Computed values

* uncovered (110) face of copper, surface Cu atom (bonded to 11 Cu, and to Si of the adsorbate; 1.2 Å below the adsorbate-free surface's top heavy atom) beside the adsorbed product of the step SiH2Cl2 → SiH2Cl* + Cl*, coverage 0.93 × 10¹⁴ cm⁻²: RPBE ΔSCF on r²SCAN+rVV10 geometries (remark: its lab check passed, but had no case like this; the product may have lower forms) core-level Cu 2p3/2 binding energy (from the Fermi level, calibrated to one measured line) 933.09 eV, core-level Cu 2p3/2 binding-energy shift (relative to the substrate's own line) 0.28 eV
* non-crystalline SrTiO3, reaction Ti-O + H2 → Ti-H + H-O of one molecule with one Ti-O bond, at one 1.74 Å bond picked as typical, with the attacked Ti bonded to 5 O, and the leaving O to 1 Ti and 3 Sr at angles of 111°, 127° and 142° to the bond, at the transition state: r²SCAN+rVV10 (remark: a learned potential made the glass; other bonds change too; reducing the cations instead may be far more favourable; the attacked bond doesn't fully break) imaginary wavenumber with the rest of the glass held still 949 cm-1, distance from the attacked Ti to the leaving O 1.88 Å, distance from the attacked Ti to the molecule's attacking H 2.07 Å, distance from the molecule's attacking H to the transferred H 1.07 Å, distance from the leaving O to the transferred H 1.18 Å
* the gas-phase abstraction Ru(MeCp)2 + CH3 → Ru(cyclo[C(CH2)CHCHCHCH])(MeCp) + CH4: ωB97X-D3(BJ) activation entropy at 298 K and 1 bar (from separated reactants, doublet path) -121.4 J/(mol K), zero-point contribution to the activation enthalpy (from separated reactants, doublet path) -3.4 kJ/mol
* reaction MoO2(acac)2* → MoO2(acac)* + acac* on Mo(110) precovered with 1.7 acac per nm², 1.75 nm² cell, acac: acetylacetonate: RPBE//rev-vdW-DF2 (remark: the layer rearranges into a higher form than its reference, and a lower one may exist; the search may have missed a lower arrangement of the layer) activation barrier from the adsorbed reactant 0.91 eV, energy of the transition state relative to the gas-phase reactant -0.30 eV, energy of the transition state less that on the clean surface, both relative to the gas 2.22 eV
* bond cleavage in SiH3Cl* yielding SiH3* and Cl* on the Co/Si-terminated (100) facet of CoSi decorated with Si adatoms at 13.7 nm⁻², in-plane cell area 1.17 nm²: r²SCAN+rVV10//rev-vdW-DF2 (remark: the same calculation in rev-vdW-DF2 missed its lab check on clean surfaces' barriers; the slab's lower magnetic state isn't used) activation barrier from the adsorbed reactant 0.73 eV, reverse activation barrier from the separately adsorbed products 1.87 eV, energy of the transition state relative to the gas-phase reactant 0.38 eV
* aqueous-phase oxidation of Ga(OH)2(H2O)-PH2 (a model cluster for GaP) with H2O2 at the Ga-P bond, stepwise oxidative pathway, 1 M etchant, 6 added explicit waters: ωB97M-V/SMD//B3LYP-D4 (remark: this method missed its lab check; probably too high, as this functional overestimates saddles with a long O-O bond; the metal has fewer neighbors than in many solids, so may react far more easily than its film; the metal may hold too few waters; ωB97M-V's barriers on metals are below measured ones) Gibbs energy barrier at 25 °C (largest rise from the reactants or any minimum reached first) 99.3 kJ/mol, log10 of the Eyring rate per bond in s⁻¹ (25 °C, 1 mol/L of etchant) -4.6
* gaseous SnMe3(NiPr2), name: (diisopropylamido)trimethyltin: binary-encounter-Bethe (BEB) theory on G0W0 levels//ωB97X-D3(BJ) (remark: not checked against measurements) total electron-impact ionization cross section at 50 eV 33.3 Å², total electron-impact ionization cross section at 70 eV 34.8 Å², total electron-impact ionization cross section at 100 eV 33.4 Å², total electron-impact ionization cross section at 200 eV 25.9 Å², total electron-impact ionization cross section at 500 eV 14.9 Å², total electron-impact ionization cross section at 1000 eV 8.98 Å²
* amorphous In-Ga-Zn oxide (In:Ga:Zn = 2:1:3), Ga atom (bonded to 4 O; 3.19 Å from the defect) at interstitial H (charge -1; as a hydroxyl; nearest metals Zn at 2.1 Å, Zn at 2.3 Å, Zn at 2.4 Å, In at 2.5 Å and In at 2.7 Å): LAK on r²SCAN geometries (remark: such values missed their lab check; a learned potential made the glass; the structure isn't a minimum in HSE06; metals trap two of the electrons, and in HSE06 such forms are almost never as stable as charge +1; includes a lasting rearrangement of the glass) quadrupole coupling C_Q of ⁷¹Ga 13.4 MHz
* Ga3AlP4 (space group P-43m, no. 215), phosphorus-site silicon, ordered alloy: HSE06 (remark: not converged with the cell's size; not checked against measurements) zero phonon line (electron capture at charge 0) 2.03 eV, relaxation energy (electron capture at charge 0) 0.30 eV, mean phonon energy (electron capture at charge 0) 42 meV, lower bound on the Huang Rhys factor (electron capture at charge 0) 7.2, classical barrier to nonradiative capture (electron capture at charge 0) 2.47 eV, emission peak if radiative (electron capture at charge 0) 1.73 eV
* elementary step CH3CH2I* → CH2CH2I* + H* on F-covered Ir(111) with 11.6 preadsorbed F atoms per nm², in-plane cell area 1.03 nm²: rev-vdW-DF2 (remark: not checked against measurements) reaction energy (each species adsorbed separately) -0.01 eV
* vanadium aluminium carbide (V2AlC) (space group P6_3/mmc, no. 194), manganese interstitial defect: PBEsol on r²SCAN geometries (remark: not checked against measurements) solution energy (against bulk Mn) 3.42 eV
* clean Si0.75Ge0.25(001)-(2×1) strained to Si (−1.0%), reaction Sn (adatom) + Si (top layer) → Sn (top layer) + Si (adatom) (an adatom's exchange into the top layer), A = 2.36 nm² per surface cell: RPBE//r²SCAN+rVV10 (remark: not checked against measurements; a spin crossing wasn't calculated; its electronic state is in doubt; one random arrangement of the alloy) activation barrier (largest rise from a minimum to a saddle) 1.45 eV, reverse barrier (largest rise from a minimum to a saddle) 1.20 eV